Calculated properties

Mo4Ta3Ti (P4/mmm, no. 123), neutral Ta vacancy defect (Vac_{Ta}) (site 2 of 3), 32 atoms/cell
functional: r2SCAN+SOC
near-Fermi-level density of states (DOS, window half-width ≈ 0.4 eV): 0.938 states/eV per atom

GaMn4Hf (F-43m, no. 216), Cd replacing Ga (Cd_{Ga}), 1/4 substitution
functional: PBEsol+DMFT
remark: doubtful: the result may owe much to the strain of another method's geometry
highest long-lived on-site d-electron moment in the paramagnetic (PM) phase: 2.010 μ_B
largest instantaneous d-shell moment m_inst: 2.762 μ_B

PtS2Cl2 (C2/m, no. 12), atomically thin sheet, 4L
functional: HSE06+D3
ionization energy: 7.39 eV

AuBa3, thin film exposing the (11-20) face, ~14 Å thick, outermost Au replaced by Pd
functional: r2SCAN
work function: 2.26 eV